Calculations on cubic sodium tungsten bronze Na3W4O12 in Im-3m with DFT-LDA (remark: doubtful: it includes the strain energy of another functional's geometry) yield a formation enthalpy of -2.6 eV/atom.

With GGA-PBE, we obtain for InNa7O4 in Cmmm a formation enthalpy of -1.0 eV/atom.

With GGA-PBE, we obtain for Co3PdGeSi3 in Pm (remark: doubtful: it includes the strain energy of another functional's geometry) a formation enthalpy of -0.4 eV/atom.

Calculations on Fe2CoPt in Cmcm with GGA-PBEsol yield a formation enthalpy of 0.0 eV/atom.